According to rev-vdW-DF2, the Cl-elimination step cyclo[C(CH₂CH₃)(SiCl)CHCHCHCH]* → cyclo[C(CH₂CH₃)(Si)CHCHCHCH]* + Cl* on a CoSi₂(110) slab with Co/Si termination (remark: this method missed its lab check) has an activation barrier from the adsorbed reactant of 0.48 eV.

At the B3LYP-D4/C-PCM level, the second transition state in the aqueous cleavage of the Si-N bond of Si(OH)-NH at a corner of the cage Si4(NH)6, whose other corners bear H (a cluster model of silicon nitride) by F⁻ (3 further explicit waters, etchant at 1 mol/L, associative path; at this point: Si-N breaks and 2 H transfers) shows a Si-N distance (bond to the leaving group) of 1.975 Å and a magnitude of the imaginary frequency of 1042 cm-1.

At the r²SCAN+rVV10 level, rock salt GaN with Be on 4.17% of the cation sites and Ti on 4.17% of the cation sites (stress-free, one quasi-random Ga44Be2Ti2N48 cell) (remark: not checked against measurements) shows a lattice constant a of 4.210 Å.

According to one-shot HSE06 on r²SCAN+rVV10 orbitals and geometries, a vacuum-separated ZrO₂ (112) slab containing 8 cation planes and constructed from the tetragonal structure (space group P42/nmc) (indexed in a 3.6 × 3.6 × 5.2 Å basis, double-sided NH₃ adsorption, 1 per side per 37 Å² cell) (remark: not checked against measurements; the bare film is only metastable; it may have no barrier to the lower form; only metastable) has an energy change from the bare film (per NH3 taken up, negative if favorable) of -1.397 eV.

At the r²SCAN+rVV10 level, a perovskite cell of 8 SrZrO₃ units with co-substitution of 1 Zr by Sc and 1 O by F (lowest-energy configuration found, zero stress, space group P1) (remark: not checked against measurements) shows an effective coordination number of Zr of 6, a largest displacement of Zr from its ideal site of 0.13 Å, a mean bond length of Sc of 2.091 Å, a shortest bond of Sc of 2.030 Å, an effective coordination number of Sc of 5.9 and a largest displacement of Sc from its ideal site of 0.09 Å.

At the LC-ωPBE-D3(BJ)/SMD//B3LYP-D4 level, hydrolytic cleavage of the germanium–silicon bond of the SiGe model compound Ge(SiH₃)₂(OH)-SiH₃ facilitated by aqueous H₃PO₄ (with 3 extra water molecules treated explicitly, 1 mol L⁻¹ etchant, direct pathway involving no adduct) (remark: this method missed its lab check; the change with temperature is unreliable; ωB97M-V's barriers for Ge and SiGe are far above those from measured etch rates) shows a log10 of the Eyring rate per bond in s⁻¹ (80 °C, 1 mol/L of etchant) of -15.1 and a log10 of the Eyring rate per bond in s⁻¹ (160 °C, 1 mol/L of etchant) of -11.7.

According to r²SCAN+rVV10 on rescaled r²SCAN geometries, P trapped at a vacancy of Ti in TiAlN2 in I41/amd (P next to 3 N, one Al atom moved from its own site to a site of Ti) (remark: not checked against measurements; the small cell strains the interstitial, raising its energy; the lone vacancy reconstructs, with one Al atom moved from its own site to a site of Ti) has a binding energy of interstitial P to the vacancy (positive if they attract, without zero-point energy) of 3.67 eV and a binding energy of interstitial P to the vacancy (positive if they attract, with zero-point energy from r2SCAN) of 3.69 eV.

At the r²SCAN on HSE06 geometries level, the F_{O}–La_{Hf} complex in polar orthorhombic hafnium(IV) oxide in Pca2₁ (charge -1, spin 1/2, on the O site with 3 Hf at a mean 2.10 Å, about C1 symmetry, nucleus: Hf with 7 O at 2.05 to 2.25 Å, 3.14 Å from the atom with the most spin) (remark: this charge is never the stable one; the electron may be partly the host's own) shows a net spin on the atom (in its Voronoi cell) of 0.218 electrons.

At the HSE06 level, a V_N–Cl complex near the Si₃N₄/polar Al₀.₂₅Ga₀.₇₅N interface (Al₀.₂₅Ga₀.₇₅N side of interface 1 with Si₃N₄ (Al₀.₂₅Ga₀.₇₅N(0001), metal polarity), distance 1.4 Å) (remark: one site in one model; not checked against measurements) shows a binding energy (positive if bound) relative to a free Cl atom (charge +2 before and after) of 3.52 eV, a binding energy (positive if bound) relative to a free Cl atom (Fermi level at the VBM of Al0.25Ga0.75N) of 2.77 eV, a binding energy (positive if bound) relative to a free Cl atom (Fermi level at mid-gap of Al0.25Ga0.75N) of 2.21 eV and a binding energy (positive if bound) relative to a free Cl atom (Fermi level at the CBM of Al0.25Ga0.75N) of -0.35 eV.

According to r²SCAN with half a core hole, an O atom (neighbours Ga at 2.07 Å (which has 4 O), In at 2.16 Å (4 O), In at 2.18 Å (5 O), Zn at 2.18 Å (5 O); 2.15 Å from the defect) at an O vacancy (charge 0; the missing O was bonded to 2 In and 1 Ga; nearest metals In at 1.6 Å, Ga at 1.7 Å, In at 2.4 Å, Zn at 3.3 Å and In at 3.6 Å) in amorphous In-Ga-Zn oxide (In:Ga:Zn = 5:1:6) (1 eV broadening, energy scale calibrated to ZnO's measured peak) (remark: such values missed their lab check; a learned potential made the glass; it may ionize in a larger cell) has an onset of the O K-edge absorption (where the cross-section reaches 0.25 Mb) of 530.79 eV, a centroid of the O K-edge absorption (over 528 to 548 eV) of 538.10 eV, a peak energy of the O K-edge absorption (1st of 5 peaks) of 532.6 eV, a peak energy of the O K-edge absorption (2nd of 5 peaks) of 534.5 eV, a peak energy of the O K-edge absorption (3rd of 5 peaks) of 537.2 eV and a peak energy of the O K-edge absorption (4th of 5 peaks) of 541.1 eV.

According to r²SCAN on HSE06 geometries, vanadium on the Si site paired with a C vacancy defect in 4H-carborundum (4H polytype, charge -2, spin 1/2, on the hexagonal site of C and the quasi-cubic site of Si, about Cs symmetry, nucleus: Si with 3 C at 1.91 to 1.92 Å and 1 V at 2.49 Å, 2.49 Å from the atom with the most spin) has a net spin on the atom (in its Voronoi cell) of -0.051 electrons.

According to r²SCAN, cobalt at the coincidence-lattice interface of rhodium (111) with the nitrogen-terminated (0001) face of WC-type TaN (area per solute 1.00 nm², supercell with 16:13 surface cells, rotation angle 13.9°, in-plane strains in TaN of 1.5% and 1.5%) (remark: this method missed its lab check; an idealized interface, with no sites tried inside the TaN; the host has moments that may be an artifact; the fracture surfaces are metastable) has a Rice-Wang change in the work of separation per solute atom (negative if embrittling) (solute on the Rh fracture surface) of 0.17 eV and a change in the work of separation per area (solute on the Rh fracture surface) of 0.03 J/m².

According to r²SCAN, W at the coincidence interface of Ir(111) with Ta-terminated WC-type TaN(0001) (most stable site, one solute atom per 1.02 nm², matched at 16:13 surface cells, rotated by 13.9°, TaN strained by 2.7% and 2.7%) (remark: an idealized interface, with no sites tried inside the TaN) has a shortest W-Ir distance from the solute of 2.68 Å, a Bader charge of the W solute of 1.35 e and a Voronoi volume of the W solute of 14.1 Å³.

According to rev-vdW-DF2//r²SCAN+rVV10, the etch step Cl2(g) → Cl (on a further Ge) + Cl (on a further Ge), with the surface's Ge-Ge and Ge-Ge parted, and Ge-H formed (the first reaction of Cl2 near the Ge-Ge back bond of (*Ge)2GeCl2; once the site has reacted with 1 HCl) on H-covered Ge(111) with one adatom bound to each topmost Ge (1.25 nm² slab model) (remark: not checked against measurements) has an adsorption energy before reaction (negative if bound) of -0.34 eV and a reaction energy (from the separated reactants to the product) of -1.09 eV.

At the LC-ωPBE-D3(BJ)/SMD//B3LYP-D4 level, the wet-etch step in which HF in water breaks the Si-Ge bond of the SiGe cluster model Si(GeH₃)(OH)₂-GeH₃ (explicit solvation by 2 further H2O, 1 mol dm⁻³ etchant, by an associative mechanism) (remark: this method missed its lab check; in ωB97M-V/SMD it lies below a neighboring minimum, so is no barrier from that side) shows a Gibbs energy of the third transition state relative to the separated reactants (2 H transfers, 25 °C) of 65.7 kJ/mol.

At the binary-encounter-Bethe (BEB) theory on G0W0 levels//ωB97X-D3(BJ) level, gaseous SnFCl3 (name: trichlorofluorotin) (remark: not checked against measurements) shows an electron-impact ionization rate coefficient (Maxwellian electrons, kT = 2 eV) of 1.4e-16 m³/s, an electron-impact ionization rate coefficient (Maxwellian electrons, kT = 3 eV) of 1.7e-15 m³/s, an electron-impact ionization rate coefficient (Maxwellian electrons, kT = 5 eV) of 1.4e-14 m³/s and an electron-impact ionization rate coefficient (Maxwellian electrons, kT = 10 eV) of 8.5e-14 m³/s.

At the r²SCAN with semicore states level, an O atom (bonded to 1 In, 1 Ga and 1 Zn at 1.91 to 2.14 Å) in a-In–Ga–Zn–O with cation ratio In:Ga:Zn = 2:3:1 (defect-free, melt-quenched sample 7) (remark: such values missed their lab check; a learned potential made the glass) shows a quadrupole coupling C_Q of ¹⁷O of 2.96 MHz.

At the HSE06 on r²SCAN geometries level, a Zn atom (bonded to 4 O; 3.79 Å from the defect) at an O vacancy holding one H (charge -1; as H on metal; the missing O was bonded to 1 In, 1 Ga and 1 Zn; nearest metals Ga at 1.7 Å, In at 2.2 Å, Zn at 2.4 Å, Zn at 3.1 Å and Zn at 3.2 Å) in a-In–Ga–Zn–O with cation ratio In:Ga:Zn = 1:1:2 (remark: such values missed their lab check; a learned potential made the glass; it may ionize in a larger cell; metals trap two of the electrons, and in HSE06 such forms are almost never as stable as charge +1) shows a quadrupole coupling C_Q of ⁶⁷Zn of -9.8 MHz.

According to r²SCAN+rVV10//rev-vdW-DF2, the reaction Cu(acac)* → Cu* + acac* on Al/Cu-terminated θ-CuAl2(101) (acac: acetylacetonate) (remark: the same calculation in rev-vdW-DF2 missed its lab check; the surface itself rearranges; no saddle, as the path falls straight to the products; the top lies below the separated reactants or products) has an energy of the proposed path's top above the adsorbed reactant of -0.09 eV.

At the HSE06 on r²SCAN geometries level, a Ga atom (bonded to 5 O; to 4 O without the defect; 2.54 Å from the defect) at interstitial H (charge -1; as a hydroxyl; nearest metals Ga at 2.3 Å, Ga at 2.5 Å, Ga at 2.6 Å, Ga at 2.7 Å and Ga at 2.9 Å) in non-crystalline In-Ga oxide of metal composition In:Ga = 1:5 (remark: such values missed their lab check; a learned potential made the glass; metals trap two of the electrons, and in HSE06 such forms are almost never as stable as charge +1; includes a lasting rearrangement of the glass) shows a quadrupole coupling C_Q of ⁷¹Ga of 16.3 MHz.

At the r²SCAN+rVV10 level, the reaction NH3(g) → NH2* + H* (dissociative adsorption; NH2 goes to the Ga atom and H to the P atom) at two bonded surface atoms (bare Ga and bare P) on adsorbate-free GaP(110) (lateral cell size 1.25 nm²) shows a zero-point correction to the activation barrier (from the adsorbed state) of -0.20 eV, a zero-point correction to the transition-state energy (relative to the separated reactants) of -0.07 eV, a zero-point correction to the adsorption energy before reaction of 0.12 eV and a zero-point correction to the reaction energy (from the separated reactants to the product) of -0.03 eV.

According to r²SCAN+rVV10, a bilayer of GaSe-type GaInTe2 (Te-Ga-In-Te from the bottom) in AbbA CaaC stacking (site letters run upward through the stack, cations lowercase and anions uppercase) (remark: not checked against measurements) has a valence band maximum relative to the vacuum above (at 0.12 of the way from Γ to K) of -5.338 eV, a share of the valence band maximum on layer 1 from the bottom of 43 %, a share of the valence band maximum on layer 2 from the bottom of 57 %, a conduction band minimum relative to the vacuum above (at M) of -4.159 eV, a share of the conduction band minimum on layer 1 from the bottom of 53 % and a share of the conduction band minimum on layer 2 from the bottom of 47 %.

At the PBEsol ΔSCF on r²SCAN+rVV10 geometries level, a Cl atom (bonded to In; one of 3 alike) of intact adsorbed InCl3 on H-covered Ru(0001) (θ = 1 ML, fcc sites) (surface coverage 0.99 nm⁻²) (remark: not checked against measurements) shows a core-level Cl 2p3/2 binding-energy shift (relative to Cl bonded to In in gaseous InCl3, after adding the adsorbate-free surface's work function) of -3.48 eV.

At the HSE06 on r²SCAN geometries level, an O atom (neighbours Ga at 1.85 Å (which has 4 O), Ga at 1.87 Å (4 O), Ga at 1.92 Å (4 O); 3.99 Å from the defect) at an O vacancy (charge +2; the missing O was bonded to 2 Ga and 1 Zn; nearest metals Ga at 2.1 Å, Zn at 2.1 Å, Ga at 2.5 Å, Zn at 2.8 Å and Ga at 3.1 Å) in non-crystalline Ga-Zn oxide of metal composition Ga:Zn = 2:1 (remark: such values missed their lab check; a learned potential made the glass; includes a lasting rearrangement of the glass) shows a quadrupole coupling C_Q of ¹⁷O of 5.73 MHz and a field-gradient asymmetry η of 0.33.